Simulation summary

Formula  Symmetry  Functional  Result
VP₂S₆  P1, no. 1  r2SCAN+rVV10  rms vibrational amplitude of S in the a direction at 298 K 0.101 Å; S rms displacement from equilibrium along b, ⟨u_b²⟩^(1/2), at 298 K 0.101 Å; square root of the c-axis mean-square displacement (MSD) of S at 298 K 0.117 Å
SrRuIrO6  P312  r²SCAN  square root of the c-axis mean-square displacement (MSD) of O at 298 K 0.101 Å; √⟨u_⊥c²⟩ of O at 298 K 0.091 Å